Computed values

Calculations on Sn3Se4Te2 (space group P-3m1) with rev-vdW-DF2 (remark: doubtful: it relaxed to a cell whose proportions differ from the given one's by over 8%) yield a formation energy from the elements of -0.22 eV per atom. With r2SCAN+rVV10, we obtain for NbHgI4 (space group No. 12) a formation energy from the elements of -0.64 eV per atom. Calculations on ordered Sc0.5In0.5N (space group No. 12) with r²SCAN yield a formation energy from the elements of -1.04 eV per atom. Calculations on Nb4Ru3Mo2 (space group No. 164) with MACE-MPA-0 (machine-learned potential) yield a formation energy from the elements of -0.13 eV per atom. With GGA-PBEsol, we obtain for ordered Mg0.2Hg0.4Zn0.4Se (space group No. 119) a formation energy from the elements of -0.58 eV per atom. With GGA-PBEsol, we obtain for AgZrPO5 (space group No. 15) a formation energy from the elements of -2.34 eV per atom. Calculations on MoPd3 (space group No. 59) with optPBE-vdW yield a formation energy from the elements of -0.07 eV per atom. With GAM, we obtain for LiTiTe2 (space group No. 164) a formation energy from the elements of -0.40 eV per atom. With vdW-DF-cx, we obtain for TiNbGaAl (space group No. 47) a formation energy from the elements of -0.41 eV per atom. With GGA-PBEsol, we obtain for PbGa2S2Se2 (space group No. 66) a formation energy from the elements of -0.63 eV per atom. Calculations on Y3Zr2TiN6 (space group C2/m) with GGA-PBEsol yield a formation energy from the elements of -1.87 eV per atom. Calculations on ZnSiPSb (space group No. 24) with HSE yield a formation energy from the elements of -0.14 eV per atom. Calculations on ordered Ta0.25Nb0.75As0.25P0.75 (space group No. 8) with PET-OMat-S (machine-learned potential) yield a formation energy from the elements of -0.88 eV per atom. With GGA-PBEsol, we obtain for SrLa (space group No. 187) a formation energy from the elements of 0.17 eV per atom. With OFR2, we obtain for Ti2MoSn (space group No. 40) (remark: doubtful: it includes the strain energy of another functional's geometry) a formation energy from the elements of -0.26 eV per atom. With r2SCAN+rVV10, we obtain for Ba2CoAl (space group No. 160) a formation energy from the elements of 0.12 eV per atom. Calculations on Fr2NbSeCl5 (space group I4mm) with PET-MAD-S 1.6 (machine-learned potential) yield a formation energy from the elements of -1.84 eV per atom. Calculations on BaZnGa2Mg (space group No. 119) with BEEF-vdW yield a formation energy from the elements of -0.35 eV per atom. Calculations on ordered SnPtS3Te0.5Se0.5 (space group No. 8) with LDA (remark: doubtful: it includes the strain energy of another functional's geometry) yield a formation energy from the elements of -0.45 eV per atom. With r²SCAN, we obtain for ordered CdS0.6Te0.4 (space group No. 160) a formation energy from the elements of -0.67 eV per atom. With r2SCAN+rVV10, we obtain for Sc3Hf2ZrRu6 (space group No. 71) a formation energy from the elements of -0.75 eV per atom. With LAK, we obtain for La3As2O (space group No. 71) (remark: doubtful: it includes the strain energy of another functional's geometry) a formation energy from the elements of -2.05 eV per atom. Calculations on LaAuSi (space group No. 51) with PET-OMAD-S (machine-learned potential) yield a formation energy from the elements of -0.83 eV per atom. Calculations on V4MoAl (space group P4/mmm) with LDA yield a formation energy from the elements of -0.12 eV per atom. Calculations on PbSi6C (space group No. 111) with MACE-MPA-0 (machine-learned potential) (remark: doubtful: it relaxed to a cell whose proportions differ from the given one's by over 8%) yield a formation energy from the elements of 0.33 eV per atom. Calculations on GaSbTeO6 (space group P312) with HSE yield a formation energy from the elements of -1.02 eV per atom. Calculations on ordered HfS0.5Se0.5Te (space group No. 156) with HSE06+D3(BJ) yield a formation energy from the elements of -1.33 eV per atom. With r²SCAN, we obtain for Sc3TiRh2 (space group No. 99) a formation energy from the elements of -0.61 eV per atom. With GAM, we obtain for ordered BaCaSi0.5Ge0.5S4 (space group No. 6) a formation energy from the elements of -1.34 eV per atom. With PET-OMat-S (machine-learned potential), we obtain for ordered Cs2Te0.5Se0.5S2 (space group No. 8) a formation energy from the elements of -0.85 eV per atom. With rSCAN, we obtain for ordered Cd0.2Hg0.8Se0.2Te0.8 (space group No. 160) (remark: doubtful: it includes the strain energy of another functional's geometry) a formation energy from the elements of -0.28 eV per atom. With rVV10, we obtain for AgAuSn4 (space group P4/mmm) a formation energy from the elements of -0.04 eV per atom.